Computed values

| Formula | Space group | Case | Functional | Lowest optical phonon at the zone centre (negative if imaginary) [cm⁻¹] |
|---|---|---|---|---|
| B2 W₀.₅Mo₀.₅ | - | +1.5% biaxial strain in the (001) plane, other dimensions held | PET-MAD-S 1.6 (machine-learned potential) | 168.7 |
| NbSe₂ (niobium diselenide) | - | two-dimensional structure, -0.75% biaxial strain in its plane | DFT-LDA | 132.9 |
| tetragonal ordered InP₀.₅As₀.₅ | P4̄m2 | +0.75% uniaxial strain along [001] | DFT-LDA | 57.33 |
| orthorhombic Ba1 O6 Sn1 Sr1 Ti1 | Pmmm | - | MACE-MPA-0 (machine-learned potential) | -250.7 |
| hcp copper | - | +1% uniaxial strain along [11-20] | GFN1-xTB (tight binding) | 65.59 |
| tetragonal ordered Ca₀.₅Sr₀.₅O₂ | I422 | - | CHGNet 0.3.0 (machine-learned potential) | 104.9 |
| orthorhombic B1 In1 P1 Sb1 | Pmm2 | - | r2SCAN meta-GGA | 57.68 |
| SiO2 | P6322 | at 4 GPa | Tersoff (force field) | -212.0 |
| Sc2O3 | R-3c | - | r2SCAN meta-GGA | 208.5 |
| rhombohedral Lu1 Na1 O2 | R3̄m | - | PET-MAD-S 1.6+D3(BJ) (machine-learned potential) | 147.9 |
| orthorhombic Be3 O4 Zn1 | Amm2 | +0.75% uniaxial strain along [010] | MACE-MPA-0 (machine-learned potential) | 108.5 |
| trigonal Si5 Sn1 | P3m1 | -2.4% biaxial strain in the (0001) plane | GGA-PBEsol | 61.37 |
| tetragonal Bi1 K1 O4 Ti1 | P4/nmm | - | AM05 | -141.9 |
| Pt4S4SeTe3 | R3m | - | PET-MAD-S 1.6 (machine-learned potential) | 71.44 |
| orthorhombic Ti1 W1 | Cmme | - | EAM (force field) | 63.69 |
| Hf2ZrTiO8 | P-42m | +0.75% biaxial strain in the (001) plane | GGA-PBEsol | 101.2 |
| hexagonal ordered AlSe₀.₅S₀.₅ | P6̄m2 | - | PBE+D3(BJ) | 25.35 |
| tetragonal GeS2 | I-42d | - | GGA-PBEsol | 88.92 |
| orthorhombic Cd1 Cl1 Hg1 P1 | Pmm2 | -2.4% biaxial strain in the (010) plane | GGA-PBE | 51.05 |
| Ba2SnTiO6 | Fm-3m | - | PET-OMat-S+D3(BJ) (machine-learned potential) | 122.0 |
| W3Nb2 | I4/mmm | - | GGA-PBEsol | 106.0 |
| trigonal Al2 O6 Sc1 Y1 | P3̄m1 | - | GGA-PBEsol | 121.0 |
| alpha-titanium | - | - | SevenNet-l3i5 (machine-learned potential) | 89.28 |
| PbF4 | - | sheet | GGA-PBE | 91.39 |